Simulation summary

Sn in place of one Si atom 5.1 Å below the Si/Ti-terminated Ti5Si3(0001) surface by rev-vdW-DF2 (remark: this method missed its lab check on pure metals) => energy to substitute tin for silicon, with solid α-tin and solid silicon as reservoirs 1.46 eV